First-principles data

Task: estimate the r2SCAN with HSE06's shift result for non-crystalline hafnium lutetium oxynitride (Hf₀.₆₈Lu₀.₃₂O₀.₇₃₆N₀.₇₃₆) (remark: a learned potential made the glass).
Answer: calculated optical band gap E_g from the Tauc plot 3.36 eV and optical constant n at 633 nm 2.409

Task: estimate the r2SCAN with HSE06's shift result for amorphous Zn66In20Ga14 oxide (remark: a learned potential made the glass).
Answer: optical constant n at 633 nm 2.090